Simulation summary

## the gas-phase protolysis TaH3Cp2 + CH3C(O)OH → TaH2(CH3C(O)O)Cp2 + H2
ωB97M-V//ωB97X-D3(BJ) results
remark: this method missed its lab check on transition metals' reaction enthalpies
ΔH of reaction at 298 K: -48.6 kJ mol⁻¹
Gibbs free energy of reaction at 100 °C and 1 bar: -26.9 kJ mol⁻¹
Gibbs free energy of reaction at 200 °C and 1 bar: -21.1 kJ mol⁻¹
Gibbs free energy of reaction at 300 °C and 1 bar: -15.5 kJ mol⁻¹
Gibbs free energy of reaction at 400 °C and 1 bar: -10.1 kJ mol⁻¹

## the aqueous cleavage of the Si-N bond of SiH(OH)2-NHSiH3 (a cluster model of silicon nitride) by HO2⁻ (keeping its O-O bond), 3 further explicit waters, etchant at 1 mol/L, associative path
r²SCAN-D4/SMD//B3LYP-D4 results
remark: this method missed its lab check
Gibbs free energy of the reactant complex relative to the separated reactants at 25 °C: -17.9 kJ mol⁻¹
Gibbs energy of activation Δ‡G for TS1 measured from the isolated reactants (formation of the Si-O bond, 25 °C): 16.9 kJ mol⁻¹
G_rel of the 1st intermediate (adduct, T = 25 °C, referenced to separated reactants): 5.2 kJ mol⁻¹
relative Gibbs energy of TS2 (hydrogen transfer, 25 °C, separated reactants as zero): 9.9 kJ mol⁻¹
Gibbs free energy of the second intermediate (adduct) relative to the separated reactants at 25 °C: 1.5 kJ mol⁻¹
TS3 free energy vs. free reactants (Si-N bond rupture, 25 °C): 3.5 kJ mol⁻¹

## a-SiO2 surface at a coverage of 4.1 OH/nm², band of the O-H stretch of OH bonded to Si (2 modes per cell) at the reacting site before the step O-H* + Si(nPr)(OMe)3 → O-Si(OMe)3* + C3H8, 1.5 nm² cell
DFT (PBEsol) results
remark: not checked against measurements; one small patch, and a learned potential made the glass; rough, from few k-points
absolute IR intensity A per cell (E ∥ surface, both directions summed): 160 km/mol

## reaction Mo((CH3)3CN)2(N(CH3)2)2* → Mo((CH3)3CN)(N(CH3)2)2* + (CH3)3CN* on Si-terminated tetragonal MoSi2(112) precovered with 19.4 Mo per nm², 1.65 nm² cell
rev-vdW-DF2 results
remark: this method missed its lab check on clean surfaces' barriers; the clean surface was searched harder than the layer; only an estimate, as no saddle converged; the clean surface's value is doubtful
E_TS(covered) − E_TS(clean), both relative to the gas phase: -4.41 eV

## amorphous indium gallium oxide with an atomic In:Ga ratio of 2:1, In atom (bonded to 6 O at 2.14 to 2.32 Å), defect-free, quenched sample 5
r²SCAN with semicore states results
remark: such values missed their lab check, which had only other elements; a learned potential made the glass; the sign means little, as η is near 1
¹¹⁵In nuclear quadrupole coupling constant (C_Q): -99 MHz

## near-interfacial germanium vacancy in a SiO2/Si0.75Ge0.25 heterostructure ((110) orientation, Si0.75Ge0.25 strained to match Si), 6.5 Å into the Si0.75Ge0.25 from interface 2, at a site bonded to 1 Ge + 3 Si
HSE06 hybrid DFT results
remark: one site in one model; shallow levels aren't counted; includes a wider rearrangement of the stack
equilibrium trap charge state with the Fermi level at E_v of Si0.75Ge0.25: 0.00 e
stable charge state at the CBM of Si0.75Ge0.25: -2 e

## abstraction Al(CH3CH(CH3)O)(CH3)2 + F → Al(CH3C(CH3)O)(CH3)2 + HF in the gas phase
transition-state theory with Eckart tunneling on ωB97M-V//ωB97X-D3(BJ) results
remark: in ωB97M-V at 300 °C it's limited by collisions, so only an upper bound; overstated, as the saddle lies below the reactants; the pair may be trapped as a complex
log10 of the bimolecular rate constant in cm³/(molecule·s) at 100 °C (high-pressure limit): -9.3
log10 of the bimolecular rate constant in cm³/(molecule·s) at 200 °C (high-pressure limit): -9.2
log10 of the bimolecular rate constant in cm³/(molecule·s) at 300 °C (high-pressure limit): -9.2
log10 of the bimolecular rate constant in cm³/(molecule·s) at 400 °C (high-pressure limit): -9.1

## ferroelectric Pca2_1 Hf0.5Zr0.5O2(001) film sandwiched between W(110) electrodes under short-circuit conditions, 8 cation planes thick, ordered alloy, bcc W strained to fit the film, single domain, polarization counted from cubic fluorite, with Si in place of all the outermost cations at its top interface, polarized away from the top interface
TASK on r²SCAN+rVV10 geometries results
remark: not checked against measurements; an interface reacted
out-of-plane electric field E_film (negative if opposed to the polarization P): 1.2 MV/cm